DFT results

When BaGa2Sb2 [Pnma] is calculated with HSE06+D3, the net magnetization is 0.00 μB per atom. We ran r²SCAN+rVV10 on B6Sb [R-3m] and found that its net magnetization is 0.00 μB per atom. When Li3Mn3Sn2 [P4mm] is calculated with r2SCAN meta-GGA (remark: the magnetic order is undecided), the net magnetization is 0.46 μB per atom. When Y4CON2 [R-3m] is calculated with r2SCAN meta-GGA, the net magnetization is 0.02 μB per atom.